{"compound": "substitutional Si on the Ti site in the TiN(001)/m-HfO2(010)/TiN(001) MIM stack, O-rich by 7.5 per nm²", "system": "outermost electrode layer at interface 1, site coordinated by 5 N + 1 O, 9.4×10¹³ cm⁻²", "method": "DFT-PBEsol", "remark": "one site in one model", "Q_Bader(Si) [e]": 3.03}